optB86b-vdW predicts that the (100) facet of NaAlGe (P4/nmm, #129) (t$_{film}$ = 12.4 Å) has a mean density of states in a window of roughly ±0.2 eV centred on E$_F$ of 0.095 states/eV per atom. GGA-PBEsol gives the (110) facet of CoGe (Pm$\bar{3}$m, #221) (t$_{film}$ = 6.1 Å) a mean density of states in a window of roughly ±0.2 eV centred on E$_F$ of 0.753 states/eV per atom, a spin polarization near the Fermi level of -6.14 % and a largest on-site spin moment of 0.322 μ_B. rev-vdW-DF2 predicts that the (11-20) surface of CoNiSi4 (R-3m) (9.4 Å film) has a mean density of states in a window of roughly ±0.2 eV centred on E$_F$ of 0.392 states/eV per atom. LDA (VWN) predicts that Ni$_3$Ga$_4$ (C2/m, #12) has a mean density of states in a window of roughly ±0.2 eV centred on E$_F$ of 0.471 states/eV per atom. vdW-DF-cx gives the (111) facet of fluorite-type CoSi$_2$ (t$_{film}$ = 6.1 Å) a mean density of states in a window of roughly ±0.2 eV centred on E$_F$ of 0.546 states/eV per atom. GGA-PBEsol gives the (100) facet of GeSi$_2$C$_2$Sn (Imm2, #44) (t$_{film}$ = 6.2 Å) (remark: doubtful) a mean density of states in a window of roughly ±0.2 eV centred on E$_F$ of 0.277 states/eV per atom. WC gives the (100) facet of CaBe$_2$Ge$_2$ (P4/nmm, #129) (t$_{film}$ = 7.9 Å) (remark: doubtful) a mean density of states in a window of roughly ±0.2 eV centred on E$_F$ of 0.270 states/eV per atom. GGA-PBE gives a (11-20) film of Bi (about 12 Å thick, with In for the outermost Bi) a mean density of states in a window of roughly ±0.2 eV centred on E$_F$ of 0.575 states/eV per atom. GGA-PBE predicts that the (11-20) surface of TiS (P-6m2) (11.4 Å film) has a mean density of states in a window of roughly ±0.2 eV centred on E$_F$ of 0.727 states/eV per atom. GGA-PBE predicts that a (0001) film of Mg$_3$Au (slab thickness of about 8 Å) has a mean density of states in a window of roughly ±0.2 eV centred on E$_F$ of 0.420 states/eV per atom. GGA-PBEsol predicts that the (110) facet of HfZrN$_2$ (P4/mmm, #123) (t$_{film}$ = 4.6 Å) has a mean density of states in a window of roughly ±0.2 eV centred on E$_F$ of 0.504 states/eV per atom. GGA-PBE gives a (100) film of NbMo (slab thickness of about 8 Å) a mean density of states in a window of roughly ±0.2 eV centred on E$_F$ of 1.121 states/eV per atom.